DFT results

compound  symmetry  system  theory  remark  result
Hf₄C₂AsS  P6̄m2  -  OFR2  -  DOS near EF (about ±0.4 eV) 0.346 states/eV per atom
IrCoAl2  P4/mmm  -  GGA-PBEsol  -  DOS near EF (about ±0.4 eV) 0.348 states/eV per atom; spin polarization around the Fermi energy 8.31 %; largest on-site spin moment 0.321 μB
TiNi₆Ge  P4/mmm  copper substituting for nickel (Cu_{Ni}) (next to 8 Ni and 4 Ti), 1 in 24  GGA-PBEsol  -  DOS near EF (about ±0.4 eV) 0.477 states/eV per atom
Sc₄Pt₃Ag  R3̄m  neutral missing platinum atom (v_{Pt}) (14-fold site), 32-atom cell  optPBE-vdW  -  DOS near EF (about ±0.4 eV) 0.760 states/eV per atom
SrPtGa  P6̄m2  neutral interstitial carbon (Cᵢ), 24-atom cell  LAK  -  DOS near EF (about ±0.4 eV) 0.582 states/eV per atom
Mn8Si  I4/mmm  neutral Si-on-Mn antisite (next to 11 Mn and 1 Si), 27-atom cell  r²SCAN  doubtful: two programs disagree under PBEsol  DOS near EF (about ±0.4 eV) 0.709 states/eV per atom; net μ_spin per cell 4.952 μB
TaNbRu6  I4/mmm  -  vdW-DF3-opt1  -  DOS near EF (about ±0.4 eV) 1.129 states/eV per atom
Pt3Al  P4/mbm  Li substituting for Al, 1 in 8  r²SCAN+SOC  -  DOS near EF (about ±0.4 eV) 0.558 states/eV per atom
Ta3Nb4C3N4  P3m1  O substituting for N (site 2 of 4), 25% O  r²SCAN-L  -  DOS near EF (about ±0.4 eV) 0.373 states/eV per atom
AgZn₂Ga  P4/mmm  copper substituting for zinc (Cu_{Zn}), 1 in 16  GGA-PBEsol  doubtful: the k-mesh, or the interpolation on it, may be too coarse  DOS near EF (about ±0.4 eV) 0.251 states/eV per atom
Co2Pt3Ni4  C2/m  neutral Pt vacancy (next to 3 Co, 7 Ni and 2 Pt), 36-atom cell  GAM  -  DOS near EF (about ±0.4 eV) 1.188 states/eV per atom; spin polarization around the Fermi energy -73.76 %; net μ_spin per cell 31.79 μB; largest on-site spin moment 2.049 μB
AgIn  P6/mmm  -  GGA-PBEsol  -  DOS near EF (about ±0.4 eV) 0.355 states/eV per atom